DFT results

Crystal	System	Functional	Remark	Quadrupole coupling C_Q of ¹¹⁵In [MHz]	Field-gradient asymmetry η
InGaZnO₄ in the amorphous state	In atom (bonded to 6 O; 3.96 Å from the defect) at an O vacancy (charge 0; the missing O was bonded to 2 Ga and 1 Zn; nearest metals Ga at 1.6 Å, Ga at 1.6 Å, Zn at 2.0 Å, Zn at 3.8 Å and In at 3.8 Å)	r2SCAN meta-GGA	such values missed their lab check, which had only other elements; a learned potential made the glass	-261	0.85
In₂O₃ in the amorphous state	In atom (bonded to 6 O; 3.91 Å from the defect) at interstitial H (charge +1; as a hydroxyl; nearest metals In at 2.6 Å, In at 2.8 Å, In at 2.9 Å, In at 3.2 Å and In at 3.3 Å)	r2SCAN meta-GGA	such values missed their lab check, which had only other elements; a learned potential made the glass	-74	0.77